Relaxed structures from a DFT study of interstitial F at the (131) twin boundary in C54 TiSi2

They can include metastable forms and reference structures, such as a clean host or a free molecule. Learned potentials proposed many of the starting structures, and made any amorphous part.

A slab (1 F, 96 Si and 48 Ti atoms), relaxed in r2SCAN with the first 24 atoms held:
145
Lattice="6.2638 7.4844 0 -3.5063 7.4844 0 0 0 38.73" pbc="T T F"
Si 1.315 4.378 17.936
Si 2.694 11.862 17.936
Ti 0.093 6.913 18.009
Ti 4.978 6.913 18.009
Si -1.007 9.375 18.069
Si 3.877 9.375 18.069
Si -2.359 6.437 18.291
Si 2.526 6.437 18.291
Si 0.026 1.689 18.4
Si 1.405 9.173 18.4
Ti -1.11 4.064 18.481
Ti 0.269 11.548 18.481
Ti 1.395 2.971 20.236
Si 0.334 5.364 20.227
Ti 2.774 10.455 20.236
Si 1.713 12.848 20.227
Si -0.907 8.068 20.274
Si 3.978 8.069 20.274
Si 0.205 0.783 20.758
Ti -2.143 5.876 20.789
Ti 2.742 5.876 20.789
Si 1.584 8.267 20.758
Si -1.062 3.403 20.951
Si 0.317 10.887 20.951
Si 1.093 1.936 6.495
Ti -0.034 4.476 6.539
Si -1.267 6.99 6.533
Si 3.618 6.99 6.533
Si 2.472 9.42 6.495
Ti 1.345 11.96 6.539
Si 1.173 6.692 7.026
Si 2.551 14.176 7.026
Si 2.394 4.012 7.105
Ti 0.053 9.142 7.096
Ti 4.938 9.142 7.096
Si 3.773 11.496 7.105
Si -1.223 5.549 8.695
Si 3.662 5.549 8.695
Si -0.027 2.968 8.813
Ti -2.409 7.976 8.791
Ti 2.476 7.976 8.79
Si 1.352 10.453 8.813
Ti 1.215 5.13 9.306
Si -1.108 10.135 9.293
Si 3.777 10.135 9.293
Ti 2.594 12.615 9.306
Si 0.037 7.598 9.369
Si 4.922 7.598 9.37
Si -0.063 1.495 11.052
Ti -1.227 3.973 11.074
Si -2.404 6.454 11.095
Si 2.481 6.454 11.096
Si 1.316 8.979 11.052
Ti 0.152 11.458 11.074
Si 0.042 6.115 11.611
Si 4.927 6.115 11.611
Ti -1.122 8.592 11.649
Ti 3.763 8.592 11.649
Si 1.215 3.589 11.653
Si 2.594 11.073 11.653
Si 2.49 4.988 13.308
Si 3.868 12.472 13.308
Ti 1.314 7.462 13.361
Ti 6.199 7.462 13.361
Si 0.15 9.936 13.394
Si 5.035 9.936 13.394
Si 1.216 2.11 13.899
Ti 0.05 4.591 13.93
Si 2.595 9.595 13.899
Ti 1.429 12.076 13.931
Si -1.128 7.067 13.966
Si 3.757 7.067 13.967
Ti 2.49 3.461 15.627
Si 0.143 8.468 15.632
Si 5.028 8.467 15.631
Ti 3.869 10.945 15.626
Si 1.339 5.949 15.658
Si 2.718 13.433 15.657
Si 0.044 3.076 16.224
Si -1.095 5.59 16.16
Si 3.79 5.591 16.16
Si 1.423 10.56 16.224
Ti -2.293 8.087 16.256
Ti 2.592 8.087 16.256
Ti 0.246 6.984 22.458
Ti 5.13 6.981 22.451
Si -0.93 9.442 22.499
Si 3.953 9.44 22.495
Si 1.446 4.511 22.566
Si 2.825 11.992 22.56
Ti 0.141 2.383 23.058
Si -1.002 4.84 23.061
Si 3.882 4.841 23.066
Si -2.204 7.374 23.121
Si 2.683 7.375 23.126
Ti 1.52 9.867 23.063
Ti 2.591 3.523 24.821
Si 1.421 5.995 24.796
Si 0.264 8.53 24.846
Si 5.148 8.527 24.836
Ti 3.971 11.007 24.822
Si 2.795 13.479 24.792
Si -2.185 8.864 25.337
Si 2.703 8.862 25.342
Si 0.15 3.911 25.407
Ti -1.024 6.391 25.37
Ti 3.861 6.392 25.379
Si 1.529 11.391 25.41
Si -1.124 2.513 27.057
Si -2.291 5.042 27.127
Si 2.595 5.044 27.128
Ti -3.459 7.516 27.078
Ti 1.431 7.528 27.098
Si 0.26 10 27.065
Si 0.162 5.386 27.636
Si 1.524 12.873 27.646
Ti 1.33 2.897 27.66
Si -1.015 7.92 27.691
Si 3.87 7.908 27.697
Ti 2.695 10.386 27.675
Si -2.301 6.522 29.311
Si 0.047 1.527 29.354
Ti -1.127 4.058 29.382
Si 2.58 6.53 29.381
Ti 0.262 11.533 29.412
Si 1.419 9.071 29.493
Si -1.009 9.373 29.923
Si 1.32 4.487 30.041
Ti 0.133 6.92 29.965
Ti 5.012 6.902 29.988
Si 3.889 9.414 29.972
Si 2.701 11.967 30.075
Si 0.005 2.919 31.474
Si -1.173 5.602 31.642
Si 1.462 10.474 31.572
Si 3.717 5.542 31.741
Ti -2.263 8.111 31.746
Ti 2.605 8.091 31.672
Ti 2.389 3.307 32.233
Si 1.266 5.972 32.238
Si 2.625 13.42 32.222
Si 5.015 8.379 32.268
Ti 3.958 10.966 32.266
F -1.28 9.037 33.19
Si 0.043 4.312 33.461

A slab (96 Si and 48 Ti atoms), relaxed in r2SCAN with the first 24 atoms held:
144
Lattice="6.2638 7.4844 0 -3.5063 7.4844 0 0 0 38.73" pbc="T T F"
Si 1.315 4.378 17.936
Si 2.694 11.862 17.936
Ti 0.093 6.913 18.009
Ti 4.978 6.913 18.009
Si -1.007 9.375 18.069
Si 3.877 9.375 18.069
Si -2.359 6.437 18.291
Si 2.526 6.437 18.291
Si 0.026 1.689 18.4
Si 1.405 9.173 18.4
Ti -1.11 4.064 18.481
Ti 0.269 11.548 18.481
Ti 1.395 2.971 20.236
Si 0.334 5.364 20.227
Ti 2.774 10.455 20.236
Si 1.713 12.848 20.227
Si -0.907 8.068 20.274
Si 3.978 8.069 20.274
Si 0.205 0.783 20.758
Ti -2.143 5.876 20.789
Ti 2.742 5.876 20.789
Si 1.584 8.267 20.758
Si -1.062 3.403 20.951
Si 0.317 10.887 20.951
Si 1.093 1.935 6.495
Ti -0.034 4.475 6.538
Si -1.267 6.989 6.533
Si 3.618 6.989 6.533
Si 2.472 9.419 6.495
Ti 1.345 11.96 6.538
Si 1.173 6.691 7.026
Si 2.552 14.175 7.026
Si 2.394 4.011 7.105
Ti 0.053 9.141 7.096
Ti 4.938 9.141 7.096
Si 3.773 11.495 7.104
Si -1.223 5.548 8.694
Si 3.662 5.548 8.694
Si -0.027 2.967 8.813
Ti -2.409 7.975 8.79
Ti 2.476 7.975 8.79
Si 1.352 10.452 8.813
Ti 1.216 5.13 9.306
Si -1.108 10.134 9.293
Si 3.777 10.134 9.293
Ti 2.594 12.614 9.306
Si 0.038 7.597 9.369
Si 4.922 7.597 9.369
Si -0.063 1.494 11.052
Ti -1.227 3.973 11.074
Si -2.404 6.454 11.095
Si 2.482 6.454 11.095
Si 1.316 8.979 11.052
Ti 0.152 11.457 11.074
Si 0.042 6.115 11.611
Si 4.927 6.115 11.611
Ti -1.122 8.591 11.649
Ti 3.763 8.591 11.649
Si 1.215 3.588 11.653
Si 2.594 11.072 11.653
Si 2.49 4.987 13.308
Si 3.868 12.472 13.308
Ti 1.314 7.462 13.361
Ti 6.199 7.462 13.361
Si 0.15 9.935 13.394
Si 5.035 9.935 13.394
Si 1.216 2.11 13.899
Ti 0.051 4.591 13.93
Si 2.595 9.594 13.899
Ti 1.429 12.075 13.931
Si -1.128 7.067 13.966
Si 3.757 7.067 13.966
Ti 2.49 3.461 15.626
Si 0.143 8.467 15.632
Si 5.028 8.467 15.631
Ti 3.869 10.945 15.626
Si 1.339 5.949 15.657
Si 2.718 13.433 15.657
Si 0.044 3.076 16.224
Si -1.095 5.59 16.16
Si 3.79 5.59 16.16
Si 1.423 10.56 16.224
Ti -2.293 8.087 16.256
Ti 2.592 8.087 16.256
Ti 0.246 6.985 22.457
Ti 5.13 6.981 22.452
Si -0.931 9.443 22.501
Si 3.953 9.441 22.496
Si 1.445 4.513 22.566
Si 2.824 11.993 22.561
Ti 0.14 2.384 23.06
Si -1.002 4.842 23.061
Si 3.882 4.841 23.065
Si -2.204 7.376 23.121
Si 2.683 7.376 23.125
Ti 1.52 9.867 23.064
Ti 2.591 3.528 24.827
Si 1.419 5.999 24.797
Si 0.265 8.534 24.849
Si 5.148 8.528 24.837
Ti 3.971 11.005 24.818
Si 2.797 13.478 24.79
Si -2.182 8.866 25.337
Si 2.703 8.862 25.344
Si 0.148 3.916 25.406
Ti -1.024 6.395 25.374
Ti 3.862 6.391 25.378
Si 1.53 11.391 25.414
Si -1.122 2.514 27.053
Si -2.291 5.037 27.121
Si 2.59 5.052 27.132
Ti -3.455 7.517 27.075
Ti 1.427 7.53 27.098
Si 0.259 10.002 27.079
Si 0.155 5.389 27.643
Si 1.527 12.871 27.642
Ti 1.33 2.907 27.661
Si -1.017 7.923 27.697
Si 3.872 7.914 27.699
Ti 2.698 10.386 27.675
Si -2.299 6.499 29.304
Si 0.069 1.536 29.364
Ti -1.129 4.048 29.392
Si 2.579 6.538 29.376
Ti 0.255 11.546 29.423
Si 1.432 9.073 29.493
Ti 0.122 6.923 29.977
Ti 5.037 6.909 29.97
Si -0.958 9.395 30.027
Si 3.902 9.393 29.961
Si 1.307 4.492 30.06
Si 2.696 11.934 30.068
Si 0.062 2.842 31.552
Ti -2.335 7.997 31.583
Si 1.412 10.454 31.615
Si -1.191 5.584 31.66
Si 3.739 5.609 31.705
Ti 2.595 8.111 31.684
Ti 2.418 3.527 32.211
Si 1.259 5.948 32.196
Ti 3.958 10.925 32.249
Si 2.62 13.374 32.229
Si 5.026 8.337 32.279
Si 0.041 4.247 33.474
